Relaxed structures from a DFT study of Ni(CH3N(CH2)CH2CH2N(CH3)CH3) adsorbed on Al-terminated NiAl(100)

They can include metastable forms and reference structures, such as a clean host or a free molecule. Learned potentials proposed many of the starting structures, and made any amorphous part.

A slab (Al48C6H15N2Ni37), relaxed in rev-vdW-DF2 with the first 48 atoms held:
108
Lattice="10.3862 0 0 -3.9947 9.5872 0 0 0 27.5" pbc="T T F"
Al 1.997 0.4 6
Al 5.992 1.198 6
Al -0.399 1.997 6
Al 3.595 2.796 6
Al 7.59 3.595 6
Al 1.198 4.394 6
Al 5.193 5.193 6
Al -1.198 5.992 6
Al 2.796 6.791 6
Al 6.791 7.59 6
Al 0.399 8.389 6
Al 4.394 9.188 6
Ni 0 0 7.44
Ni 3.995 0.799 7.44
Ni 7.989 1.598 7.44
Ni 1.598 2.397 7.44
Ni 5.593 3.196 7.44
Ni -0.799 3.995 7.44
Ni 3.196 4.794 7.44
Ni 7.19 5.593 7.44
Ni 0.799 6.392 7.44
Ni 4.794 7.19 7.44
Ni -1.598 7.989 7.44
Ni 2.397 8.788 7.44
Al 1.997 0.4 8.881
Al 5.992 1.198 8.881
Al -0.399 1.997 8.881
Al 3.595 2.796 8.881
Al 7.59 3.595 8.881
Al 1.198 4.394 8.881
Al 5.193 5.193 8.881
Al -1.198 5.992 8.881
Al 2.796 6.791 8.881
Al 6.791 7.59 8.881
Al 0.399 8.389 8.881
Al 4.394 9.188 8.881
Ni 0 0 10.321
Ni 3.995 0.799 10.321
Ni 7.989 1.598 10.321
Ni 1.598 2.397 10.321
Ni 5.593 3.196 10.321
Ni -0.799 3.995 10.321
Ni 3.196 4.794 10.321
Ni 7.19 5.593 10.321
Ni 0.799 6.392 10.321
Ni 4.794 7.19 10.321
Ni -1.598 7.989 10.321
Ni 2.397 8.788 10.321
Al 2.011 0.365 11.75
Al 6.01 1.199 11.791
Al -0.417 2.024 11.765
Al 3.632 2.789 11.761
Al 7.604 3.6 11.784
Al 1.184 4.392 11.786
Al 5.208 5.195 11.755
Al -1.203 5.984 11.777
Al 2.76 6.783 11.777
Al 6.791 7.584 11.76
Al 0.395 8.374 11.77
Al 4.368 9.234 11.762
Ni 1.636 2.341 13.12
Ni 4.735 7.268 13.139
Ni 10.372 0.029 13.15
Ni 4.003 0.778 13.202
Ni 3.199 4.773 13.164
Ni 2.384 8.744 13.243
Ni 8.015 1.666 13.346
Ni 5.654 3.204 13.289
Ni -0.793 4.034 13.323
Ni 7.223 5.586 13.28
Ni 0.739 6.363 13.28
Ni -1.612 7.951 13.274
Al 5.176 5.295 14.506
Al 1.982 0.376 14.607
Al 5.987 1.162 14.633
Al -0.301 2.001 14.597
Al 3.593 2.734 14.61
Al 6.72 7.648 14.566
Al 0.394 8.4 14.621
Al 4.398 9.2 14.625
Al 7.594 3.639 14.729
Al 1.271 4.325 14.684
Al 2.768 6.767 14.706
Al -1.219 6.022 14.75
Ni 3.359 4.725 15.845
C -1.513 5.372 16.672
H 6.228 5.611 16.724
N 7.831 4.25 16.773
H 5.52 2.982 17.011
H -0.553 4.951 17.011
H -1.088 2.793 17.221
C 6.606 4.829 17.409
H -1.79 6.164 17.387
C 8.346 3.155 17.636
H 7.64 2.312 17.651
C 5.508 3.818 17.733
N 4.124 4.388 17.703
H 3.31 2.432 17.792
H 4.644 6.429 18.019
C 3.225 3.385 18.33
H 2.188 3.736 18.256
H 6.936 5.343 18.332
C 4.05 5.64 18.495
H 3.005 5.974 18.522
H 5.679 3.397 18.744
H 8.515 3.531 18.661
H 3.499 3.24 19.395
H 4.409 5.468 19.529

A slab (Al48C6H15N2Ni37), relaxed in rev-vdW-DF2 with the first 48 atoms held:
108
Lattice="10.3862 0 0 -3.9947 9.5872 0 0 0 27.5" pbc="T T F"
Al 1.997 0.4 6
Al 5.992 1.198 6
Al -0.399 1.997 6
Al 3.595 2.796 6
Al 7.59 3.595 6
Al 1.198 4.394 6
Al 5.193 5.193 6
Al -1.198 5.992 6
Al 2.796 6.791 6
Al 6.791 7.59 6
Al 0.399 8.389 6
Al 4.394 9.188 6
Ni 0 0 7.44
Ni 3.995 0.799 7.44
Ni 7.989 1.598 7.44
Ni 1.598 2.397 7.44
Ni 5.593 3.196 7.44
Ni -0.799 3.995 7.44
Ni 3.196 4.794 7.44
Ni 7.19 5.593 7.44
Ni 0.799 6.392 7.44
Ni 4.794 7.19 7.44
Ni -1.598 7.989 7.44
Ni 2.397 8.788 7.44
Al 1.997 0.4 8.881
Al 5.992 1.198 8.881
Al -0.399 1.997 8.881
Al 3.595 2.796 8.881
Al 7.59 3.595 8.881
Al 1.198 4.394 8.881
Al 5.193 5.193 8.881
Al -1.198 5.992 8.881
Al 2.796 6.791 8.881
Al 6.791 7.59 8.881
Al 0.399 8.389 8.881
Al 4.394 9.188 8.881
Ni 0 0 10.321
Ni 3.995 0.799 10.321
Ni 7.989 1.598 10.321
Ni 1.598 2.397 10.321
Ni 5.593 3.196 10.321
Ni -0.799 3.995 10.321
Ni 3.196 4.794 10.321
Ni 7.19 5.593 10.321
Ni 0.799 6.392 10.321
Ni 4.794 7.19 10.321
Ni -1.598 7.989 10.321
Ni 2.397 8.788 10.321
Al -1.202 5.988 11.746
Al 2.819 6.779 11.741
Al 0.393 8.405 11.744
Al 1.969 0.418 11.784
Al 5.99 1.212 11.78
Al -0.397 1.983 11.785
Al 3.581 2.8 11.789
Al 7.576 3.594 11.775
Al 1.195 4.371 11.77
Al 5.204 5.17 11.777
Al 6.81 7.602 11.791
Al 4.41 9.202 11.757
Ni 0.823 6.423 13.103
Ni 2.379 8.759 13.148
Ni 3.973 0.792 13.175
Ni -0.827 3.953 13.244
Ni 3.187 4.799 13.229
Ni 4.811 7.175 13.181
Ni -1.534 8.032 13.22
Ni 7.982 1.653 13.265
Ni 5.591 3.168 13.336
Ni 7.235 5.565 13.26
Ni 0.014 0.017 13.366
Ni 1.518 2.389 13.367
Al -1.116 6.043 14.521
Al 4.362 9.156 14.501
Al 3.572 2.791 14.626
Al 1.167 4.462 14.582
Al 5.184 5.223 14.611
Al 2.769 6.755 14.632
Al 6.829 7.545 14.628
Al 2.045 0.381 14.671
Al 5.941 1.14 14.652
Al 7.564 3.633 14.722
Al 0.437 8.38 14.731
Al -0.493 1.993 14.75
Ni 2.539 8.74 15.889
C 8.383 3.624 16.61
H -1.313 4.481 16.659
H 7.365 1.395 16.831
N 9.211 2.37 16.823
H 5.439 9.249 17.022
H 0.64 3.361 17.28
H 4.769 7.013 17.285
C 8.255 1.44 17.486
H 7.682 3.733 17.459
C -0.027 2.612 17.732
N 3.524 8.677 17.699
C 8.696 0.013 17.764
H 0.542 1.681 17.872
H 3.167 6.607 17.957
C 4.006 7.313 18.017
H 7.948 1.931 18.428
H 6.081 0.456 18.477
H -0.388 2.985 18.707
H 1.694 8.323 18.681
C 2.508 9.059 18.71
H 5.167 9.508 18.767
H 4.443 7.291 19.035
H 2.956 9.073 19.724
